Simulation summary

AlCuNiZr [P-3m1, No. 164], Hg substituting for Al (next to 6 Ni), substituted fraction x = 1/8 by r2SCAN → substitution energy 1.72 eV
V3B2 [P4/mbm, No. 127], Sb substituting for vanadium (12-fold site), substituted fraction x = 1/18 by HSE06 → substitution energy 2.97 eV
AgNiTi [I4mm, No. 107], Au substituting for Ni, substituted fraction x = 1/9 by PBEsol → substitution energy 0.04 eV
Cu2MgSiS3Se [Cm, No. 8], As substituting for S (site 2 of 2), substituted fraction x = 1/12 by r²SCAN+rVV10 → substitution energy 2.24 eV
AlGa4Rh [I4/mcm, No. 140], Si substituting for Al, substituted fraction x = 1/4 by optB88-vdW (remark: doubtful: it includes the strain energy of another functional's geometry) → substitution energy 0.82 eV
Fe3Ge [Fm-3m, No. 225], Cr substituting for Ge, substituted fraction x = 1/8 by r2SCAN (remark: doubtful) → substitution energy 0.41 eV
chalcopyrite cadmium tin arsenide [I-42d, No. 122], W substituting for Cd, substituted fraction x = 1/8 by HSE06 (remark: doubtful: it includes the strain energy of another functional's geometry) → substitution energy 3.31 eV
Zn4AuPtLa2 [Amm2, No. 38], Co substituting for Pt, substituted fraction x = 1/4 by SevenNet-0 (machine-learned potential) → substitution energy 2.00 eV
ZnCuLaMg [F-43m, No. 216], Ag substituting for Mg, substituted fraction x = 1/8 by HSE06 → substitution energy 0.42 eV
silver tetracyanoborate [P-43m, No. 215], Au substituting for Ag, substituted fraction x = 1/4 by HSE06 (remark: doubtful: it includes the strain energy of another functional's geometry) → substitution energy 1.00 eV
scandium monotelluride [P6_3/mmc, No. 194], Zr substituting for Sc, substituted fraction x = 1/16 by HSE06 (remark: doubtful) → substitution energy 0.77 eV
1T-hafnium ditelluride [P-3m1, No. 164], Ni substituting for Hf, substituted fraction x = 1/9 by OFR2 (remark: doubtful: it includes the strain energy of another functional's geometry) → substitution energy 3.15 eV
ZnMg2Ba3 [P4/mmm, No. 123], Cd substituting for Zn, substituted fraction x = 1/4 by r²SCAN+D3(BJ)-ATM → substitution energy -0.37 eV
Al3Co3Ta2 [P-4m2, No. 115], Pt substituting for Co (next to 4 Al, 4 Co and 4 Ta), substituted fraction x = 1/12 by r2SCAN (remark: doubtful: it includes the strain energy of another functional's geometry) → substitution energy -1.37 eV
ordered Cs1.5Rb0.5CuAs [Pm, No. 6], Ba substituting for Rb, substituted fraction x = 1/4 by HSE06 (remark: doubtful: it includes the strain energy of another functional's geometry) → substitution energy 0.26 eV
AlPd2Ba [R-3m, No. 166], Ga substituting for Al, substituted fraction x = 1/8 by LDA (remark: doubtful: it includes the strain energy of another functional's geometry) → substitution energy 0.15 eV
Ag2ZnSnSTe3 [Cm], Bi substituting for Te (site 2 of 2), 1 in 12 by MACE-MPA-0 (machine-learned potential) → substitution energy 0.89 eV
TiAl3-type InPd3, Al substituting for In, substituted fraction x = 1/8 by MACE-MPA-0 (machine-learned potential) → substitution energy -0.54 eV
MgAu2F8 [C2/m], Cl substituting for F (site 1 of 3), 1 in 24 by r²SCAN+D4 (remark: doubtful: it includes the strain energy of another functional's geometry) → substitution energy 1.71 eV
Co3Si [P63/mmc], V substituting for Si, 1 in 6 by r2SCAN → substitution energy 0.64 eV
ordered Ba0.5Sr0.5AgTeF [P4mm, No. 99], Y substituting for Sr, substituted fraction x = 1/4 by PET-OMat-S (machine-learned potential) → substitution energy 0.78 eV
PbTa3S6 [P6_3/mcm, No. 193], Sb substituting for Ta (site 1 of 2), substituted fraction x = 1/12 by HSE06 (remark: doubtful: it includes the strain energy of another functional's geometry) → substitution energy 5.36 eV
Cs2IrClBr5 [I4mm], Sb substituting for Ir, 1 in 4 by PBEsol → substitution energy -1.42 eV
Ti2Pd9Al [P4/mmm], Si substituting for Al, 1 in 4 by BEEF-vdW → substitution energy 0.94 eV